Computed values

crystal	case	method	remark	isotropic ¹¹⁵In hyperfine coupling [MHz]	principal ¹¹⁵In hyperfine value (smallest in size) [MHz]	principal ¹¹⁵In hyperfine value (middle in size) [MHz]	principal ¹¹⁵In hyperfine value (largest in size) [MHz]
amorphous InGaZnO4 (cooled at 270 K/ps)	In atom (neighbours O at 2.11, 2.20, 2.22 and 2.49 Å; nearest metal Zn at 2.80 Å; 3.05 Å from the defect) with the most spin in its sphere at an O vacancy holding one H (charge 0; as H on metal; the missing O was bonded to 2 In and 2 Zn; nearest metals Zn at 1.7 Å, Zn at 1.7 Å, In at 2.7 Å, Ga at 3.0 Å and In at 3.2 Å)	LAK on r²SCAN geometries	not checked against measurements; a learned potential made the glass; the structure isn't a minimum in HSE06; it may ionize in a larger cell; the isotropic part lacks core polarization; this form is never the stable one in HSE06	5977	5885	5893	6154